Calculated properties

| Crystal | Symmetry | System | measured | Theory | Remark | Result |
|---|---|---|---|---|---|---|
| Al₄GaBN₆ | P3 | C substituting for N (C_N) (site 1 of 4), 1 in 18 | - | r2SCAN meta-GGA | - | total spin moment per cell 1 μB; largest local spin magnetic moment μ_spin 0.333 μB |
| Co₂LaBP | I4mm | - | - | DFT (PBEsol) | - | N(E) within ~0.4 eV of E_F 0.621 states/eV per atom |
| (101̄0) Sn₂GaY₆ surface | P6̄2m | 7.1 Å film | - | r2SCAN meta-GGA | - | N(E) within ~0.2 eV of E_F 1.265 states/eV per atom |
| CuGeO₃ | C2/m | 2D form, 2 layers | - | HSE06+D3 | not the ground state | average nearest-neighbor distance ⟨d_NN⟩ 1.793 Å; geometric thickness (center to center of the outermost atoms) 13.37 Å; average interlayer spacing 7.160 Å |
| Zn₉Cu₂Ca | P6/mmm | neutral Cu self-interstitial (Cuᵢ), 36-atom cell | - | r2SCAN meta-GGA | - | largest displacement magnitude among host-lattice atoms 1.072 Å |
| (100) Co₂LaSiP surface | I4mm | 5.9 Å film | - | DFT (PBEsol) | - | net magnetic moment μ 0.00 μ_B/atom |
| (110) CrMo₂W surface | P4mm | 6.5 Å film | - | r2SCAN meta-GGA | - | work function 4.78 eV |
| RuMoV₆ | P4/mmm | Ti substituting for vanadium (Ti_V) (site 1 of 3), 1 in 24 | - | r2SCAN meta-GGA | - | lattice constant a 4.242 Å; cell length c 6.017 Å; ⟨d⟩ from the doped site to its 8 NNs 2.630 Å; per-atom volume change ΔV/V_0 0.689 % |
| Li2ZnGeSe4 | Pc | Pb substituting for Li (site 1 of 2), 1 in 8 | - | r2SCAN meta-GGA | - | lattice constant a 6.615 Å; cell length b 6.902 Å; cell length c 10.76 Å; ⟨d⟩ from the doped site to its 4 NNs 2.947 Å; per-atom volume change ΔV/V_0 3.778 % |
| (100) Rh₂ScSi₂ surface | I4/mmm | 5.9 Å film | - | BLYP | - | N(E) within ~0.2 eV of E_F 0.560 states/eV per atom |
| ordered Mg₂Si₀.₂₅Sn₀.₇₅ | Pm3̄m | Bi substituting for Sn (Bi_Sn), 1 in 6 | - | DFT (PBEsol) | doubtful | energy of substitution 0.07 eV |
| CuAuTiHf | P4mm | Co substituting for Cu (Co_Cu), 25% Co | - | r²SCAN+SOC | - | N(E) within ~0.4 eV of E_F 0.677 states/eV per atom |
| RhCoNiAl3 | P4mm | (110) surface, 8.2 Å film | - | r2SCAN meta-GGA | - | N(E) within ~0.2 eV of E_F 0.348 states/eV per atom; spin polarization ratio near the Fermi energy -9.46 %; largest local spin magnetic moment μ_spin 1.069 μB |
| ordered SnGe₀.₅Si₁.₅N₄ | C2/m | Ga substituting for Ge (Ga_Ge), 1 in 4 | - | r2SCAN meta-GGA | - | lattice constant a 10.06 Å; cell length b 5.884 Å; cell length c 5.854 Å; ⟨d⟩ from the doped site to its 6 NNs 2.089 Å; per-atom volume change ΔV/V_0 0.156 % |
| VWAl | P3m1 | (11-20) surface, 4.3 Å film | - | MS0 | - | N(E) within ~0.2 eV of E_F 0.936 states/eV per atom |
| Zn₃Pd₂ | R3̄m | In substituting for Zn (In_Zn) (next to 6 Pd and 8 Zn), 1 in 21 | - | r²SCAN+SOC | - | energy of substitution 0.23 eV |
| (110) AlZnRhIr surface | F4̄3m | 6.3 Å film | - | HSE06 hybrid DFT | doubtful | work function 4.79 eV |
| Ga₃In₄PAs₆ | P1 | - | - | r²SCAN+D4 | - | calculated largest energy gap near the Fermi level 0.429 eV; calculated E_gap (HOMO-LUMO) 0.429 eV |
| (001) Sn₆Rh₄La surface | I4̄2m | 14.4 Å film | - | DFT (PBEsol) | - | work function 4.67 eV |
| pyrite-type ZnO₂ | - | Cu substituting for Zn (Cu_Zn), 1 in 16 | - | r²SCAN+D4 | - | total spin moment per cell 1 μB; largest local spin magnetic moment μ_spin 0.601 μB |
| Ni2In3 | P-3m1 | - | - | PBEsol+DMFT | - | largest paramagnetic-state d-shell local moment at long times 0.042 μB; largest instantaneous d-shell magnetic moment 0.953 μB |
| (010) Sc₆AsS₅ surface | C2/m | 5.5 Å film | - | BEEF-vdW | - | N(E) within ~0.2 eV of E_F 0.580 states/eV per atom |
| CuAgBaS₂ | Cmme | - | - | MACE-MPA-0 (machine-learned potential) | - | ΔH_f -0.89 eV atom⁻¹ |
| Cd4HgZnTe6 | R3 | Bi substituting for Te (next to 4 Cd), 1 in 12 | - | HSE06 hybrid DFT | doubtful: a missing or small moment may come from starting with too little spin, or none | calculated largest energy gap near the Fermi level 0.720 eV; total spin moment per cell 0.000 μB; largest local spin magnetic moment μ_spin 0.000 μB |
| ordered InP₀.₆₂₅As₀.₂₅Sb₀.₁₂₅ | Amm2 | neutral P on the In site (P_In) (site 4 of 4), 32-atom cell, from the pure elements | - | HSE06 hybrid DFT | doubtful: it includes the strain energy of another functional's geometry | formation energy 3.05 eV |
| CaAg2SiSe4 | I222 | (100) surface, 3.5 Å film | - | rev-vdW-DF2 | doubtful: it includes the strain energy of another functional's geometry | specific surface energy 0.32 J/m^2 |
| Pt₂CoFe₂Mn | P4mm | - | - | DFT (PBEsol) | doubtful | lattice constant a 2.612 Å; cell length c 10.81 Å; mass density 13.87 g cm⁻³; average nearest-neighbor distance ⟨d_NN⟩ 2.525 Å; shortest nearest-neighbor distance 2.412 Å |
| (0001) hcp Sn surface | - | 21.3 Å film | Sn (I41/amd): work function = 4.4 eV (W0 in W = W0 + alpha T, extrapolated to 0 K, thermionic emission) | DFT (PBEsol) | - | work function 4.04 eV |
| ordered GeTe₀.₂₅Se₀.₇₅ | Pm3̄m | - | - | SCAN | doubtful: it includes the strain energy of another functional's geometry | ΔH_f -0.12 eV atom⁻¹ |
| (100) Ni₂ScB₂C surface | I4/mmm | 5.0 Å film | - | r2SCAN meta-GGA | - | average nearest-neighbor distance ⟨d_NN⟩ 1.792 Å; slab thickness d between the centres of the outermost atoms 3.470 Å; shortest nearest-neighbor distance 1.437 Å |
| Fe2Ge | - | (10-10) film, about 11 Å thick | - | HSE06 hybrid DFT | - | net magnetic moment μ 1.86 μ_B/atom |
| (101̄0) InCuLu surface | P6̄2m | 6.3 Å film | - | HSE06 hybrid DFT | - | calculated energy band gap 0.00 eV |